{"compound": "L12 TaIr3", "space_group": "Pm-3m", "system": "at 4 GPa", "method": "HSE06 hybrid DFT", "theoretical band gap [eV]": 0.0}
{"compound": "C2F4", "space_group": "P21/c", "system": "under 1 GPa", "method": "HSE06+D3", "theoretical band gap [eV]": 6.6}
{"compound": "tetragonal YNbO4", "expt.": "YNbO4 (C2/c): optical gap 4.3 eV (luminescence excitation spectrum)", "method": "revPBE0", "theoretical band gap [eV]": 6.3}
{"compound": "InGa7As8", "space_group": "R3m", "method": "HSE06 hybrid DFT", "theoretical band gap [eV]": 0.9}